First-principles data

## Ta13W6Pb [Cmcm]
r2SCAN+rVV10 results
ρ: 17.13 g/cm3
signed distance to the hull of all other phases (positive above): 39 meV atom⁻¹
cohesive energy E<sub>c</sub>: 8.13 eV/atom
total density of states (TDOS) at E<sub>F</sub>: 0.88 per eV per atom

## Cd<sub>2</sub>GeAs<sub>4</sub> [Pnma]
DFT-r2SCAN results
ρ: 5.72 g/cm3
signed distance to the hull of all other phases (positive above): 2 meV atom⁻¹
cohesive energy E<sub>c</sub>: 2.65 eV/atom

## ZrThO<sub>4</sub> [P2<sub>1</sub>]
DFT-r2SCAN results
ρ: 8.10 g/cm3
signed distance to the hull of all other phases (positive above): 108 meV atom⁻¹
cohesive energy E<sub>c</sub>: 7.67 eV/atom

## Ga<sub>13</sub>Tb<sub>4</sub> [Im-3m]
DFT-r2SCAN results
ρ: 7.85 g/cm3
signed distance to the hull of all other phases (positive above): 47 meV atom⁻¹
total density of states (TDOS) at E<sub>F</sub>: 0.49 per eV per atom

## MoSi2-type FeAl2 [I4/mmm]
DFT-r2SCAN results
ρ: 4.82 g/cm3
signed distance to the hull of all other phases (positive above): -22 meV atom⁻¹
cohesive energy E<sub>c</sub>: 4.22 eV/atom
total density of states (TDOS) at E<sub>F</sub>: 0.01 per eV per atom

## LaNiO3 [P-62c]
DFT-r2SCAN results
ρ: 7.11 g/cm3
signed distance to the hull of all other phases (positive above): 50 meV atom⁻¹
cohesive energy E<sub>c</sub>: 5.86 eV/atom
total density of states (TDOS) at E<sub>F</sub>: 0.06 per eV per atom
measured: LaNiO3 (rhombohedral, R-3c): density = 7.219 g/cm³

## MnBaF<sub>4</sub> [Cmc2<sub>1</sub>]
r2SCAN+U results
ρ: 4.66 g/cm3
signed distance to the hull of all other phases (positive above): -5 meV atom⁻¹
measured: density = 4.59 g/cm³

## Zr<sub>8</sub>BiTe<sub>15</sub> [C2/m]
DFT-r2SCAN results
ρ: 6.19 g/cm3
signed distance to the hull of all other phases (positive above): 74 meV atom⁻¹
cohesive energy E<sub>c</sub>: 4.36 eV/atom
total density of states (TDOS) at E<sub>F</sub>: 0.57 per eV per atom